r2SCAN gives CdZn2As2 (I41/acd) a net magnetic moment of 0.0 μB per atom.
r2SCAN+rVV10 gives HfNbONS<sub>2</sub> (P2<sub>1</sub>) a shear modulus of 66 GPa and a Young's modulus of 175 GPa.
a fit to the RPA's screening (on r2SCAN's bands) gives Ti<sub>6</sub>O<sub>9</sub>(BO<sub>3</sub>)N (P-6) an inverse range of the screening of 1.41 Å⁻¹.
r2SCAN predicts that MgPd2Tl (Fm-3m) has a bulk modulus of 115 GPa.